Calculated properties

Calculations on the reaction Ti(N(CH3)2)2Cl2* + H* → Ti(N(CH3)2)Cl2* + HN(CH3)2* on Si/Ti-terminated Ti5Si3(0001) with RPBE//rev-vdW-DF2 (remark: this method puts whole depositions too far uphill; the program warned about an electronic state) yield a reaction energy with each species adsorbed separately of 0.27 eV.
Calculations on the reaction Zn-O + H2S → Zn-SH + H-O of one molecule with one Zn-O bond in amorphous phase of InGaZnO4 (mean value for 3 representative bonds) with r²SCAN on r²SCAN+rVV10 geometries (remark: the same calculation in r2SCAN+rVV10 missed its lab check on reaction energies; a learned potential made the glass; the search is unsure in glasses with a metal; many such bonds gave no path; at some sites it includes a lasting rearrangement of the glass) yield an energy of the product minus that of the free molecule plus the empty glass of 1.93 eV.